LaCo2Al9 in P6/mmm by r²SCAN → interband ε2 (0.5 eV) 36, interband ε2 (0.75 eV) 26, interband ε2 (1 eV) 29, interband ε2 (1.25 eV) 38, interband ε2 (1.5 eV) 48, interband ε2 (2 eV) 32
Ta3Mo5 in Immm, orthorhombic by r²SCAN → elastic constant (C11) 453 GPa, elastic constant (C12) 151 GPa, elastic constant (C13) 145 GPa, elastic constant (C22) 382 GPa, elastic constant (C23) 209 GPa, elastic constant (C33) 397 GPa
CaMg2Ag in P4/nmm, tetragonal by r²SCAN → colour CIELAB (L*) 93, colour CIELAB (a*) -2, colour CIELAB (b*) 1, colour CIELAB (C*) 2
Mg3Pt2Al in Fd-3m by r²SCAN → states at the Fermi level per eV per atom of its element (Pt 5d) 0.24, states at the Fermi level per eV per atom of its element (Al 3p) 0.60
HfPtAl in P-62m, hexagonal by r²SCAN (remark: metallic, and in good metals electrons carry most of the heat) → electronic thermal conductivity by Wiedemann Franz at 300 K 12 W/(m K), bulk over shear modulus 3.75, longitudinal sound speed 4.31 km/s, transverse sound speed 1.91 km/s, mean sound speed 2.16 km/s, Debye temperature 248 K, minimum lattice thermal conductivity 0.67 W/(m K)
BaPtAsO6 in P312, trigonal by r²SCAN → quadrupole coupling size (As) 37.1 MHz, highest NQR line (As) 18.7 MHz, field gradient Vzz (O) -12.1 ×10²¹ V/m², field gradient's asymmetry (O) 0.78, quadrupole coupling size (O) 7.51 MHz, highest NQR line (O) 2.06 MHz
Mg14CrBi in Amm2 by r²SCAN → electrons per atom (filled shells, Cr 3d) 5.1, band centre from the Fermi level (filled shells, Cr 3d) -1.89 eV, electrons per atom (filled shells, Bi 6s) 1.9, band centre from the Fermi level (filled shells, Bi 6s) -11.50 eV, electrons per atom (filled shells, Bi 6p) 4.5, band centre from the Fermi level (filled shells, Bi 6p) -3.45 eV
WBr2Cl2 in C2/m, monoclinic by HSE06 → calculated least direct gap 1.16 eV
Cu2HfTe2S in C2/m, monoclinic by r²SCAN → gap slope with pressure -62.4 meV/GPa, calculated gap slope with log volume 2.94 eV, calculated least direct gap slope with log volume 2.14 eV, hydrostatic bulk modulus 47.2 GPa
LaMgRh2Ga2 in P-3m1 by r²SCAN → mean Bader basin volume (La) 23.5 Å³, mean Bader basin volume (Mg) 5.5 Å³, mean Bader basin volume (Rh) 24.4 Å³, mean Bader basin volume (Ga) 18.3 Å³
La2RhAgAu in P21/m, monoclinic by r²SCAN → reflectance (450 nm) 49 %, reflectance (550 nm) 48 %, reflectance (633 nm) 50 %, reflectance (650 nm) 51 %
PbPtH2F8 in C2/m, monoclinic by HSE06 → calculated band gap 4.07 eV
pseudobrookite-type Ga2TiO5 by r²SCAN → electrons per atom (filled shells, Ga 4s) 0.5, band centre from the valence band top (filled shells, Ga 4s) -5.56 eV, electrons per atom (filled shells, Ga 4p) 0.7, band centre from the valence band top (filled shells, Ga 4p) -3.48 eV, electrons per atom (filled shells, Ti 3d) 1.9, band centre from the valence band top (filled shells, Ti 3d) -2.97 eV
Na6CoBr6Cl2 in R-3m, rhombohedral by r2SCAN+U+rVV10 shifted to the HSE06 gap → onset of direct absorption at 10 per μm 4.97 eV, direct absorption at 589 nm 0.00 per μm, efficiency of an ideal solar cell 0.5 μm thick by direct absorption 0.0 %
KCm(NH2)4 in C2/c, monoclinic by r²SCAN → calculated least direct gap 2.76 eV
ordered ScIn1.5Al0.5 in Cmmm, orthorhombic by r²SCAN → unscreened plasma energy of free electrons 4.27 eV, least unscreened plasma energy over polarisations 3.72 eV, lowest plasmon 12.95 eV, plasmonic quality −ε1/ε2 at 633 nm 0.10, sunlight absorbed by an opaque piece 39 %, daylight through a 10 nm film 19 %
CaYPtZn in Amm2, orthorhombic by r²SCAN → colour CIELAB (L*) 82, colour CIELAB (a*) 4, colour CIELAB (b*) 10, colour CIELAB (C*) 10
NaBiWO4(SeO4) in I-4, tetragonal by r²SCAN → bulk over shear modulus 2.47, longitudinal sound speed 4.35 km/s, transverse sound speed 2.23 km/s, mean sound speed 2.50 km/s, Debye temperature 316 K, minimum lattice thermal conductivity 0.89 W/(m K)
Y3Zn2Si4 in C2/m by r²SCAN → mean interband ε2 from 800 to 2500 nm 23
V3As2O9 in P4bm by r2SCAN+U+rVV10 → bulk modulus 58 GPa
CaGa4Al in P6/mmm, hexagonal by r²SCAN → states at the Fermi level per eV per atom of its element (Ca 3d) 0.36, states at the Fermi level per eV per atom of its element (Ga 4s) 0.048, states at the Fermi level per eV per atom of its element (Ga 4p) 0.28, states at the Fermi level per eV per atom of its element (Al 3p) 0.20
Li3CoGa3O8 in R-3m, rhombohedral by r2SCAN+U → electrons per atom (filled shells, O 2p) 5.0, band centre from the valence band top (filled shells, O 2p) -2.32 eV
MnNi4Zn in C2/m, monoclinic by r²SCAN → shear modulus 71.7 GPa, Young's modulus 190 GPa, Poisson ratio 0.32, density 8.65 g/cm³, hydrostatic bulk modulus 176 GPa, universal anisotropy index 1.9
ZrPd3Au2 in Cmmm by r²SCAN → mean interband ε2 from 800 to 2500 nm 25